Calculations on a neutral C interstitial in PdTe2 (space group Pnma) (24-atom cell) with r²SCAN yield a density of states within about 0.4 eV of the Fermi energy of 0.411 states/eV per atom.